First-principles data

compound & symmetry & system & theory & result \\
\hline
GeSi2 & P-3m1 & ε_biax = -1% in the (0001) plane & Tersoff (force field) & lowest optical phonon at the zone centre (negative if imaginary) 114.9 cm⁻¹ \\
NbWS3Se & P3m1 & -0.8% biaxial strain in the (0001) plane & DFT (LDA) & computed band gap 0.0 eV \\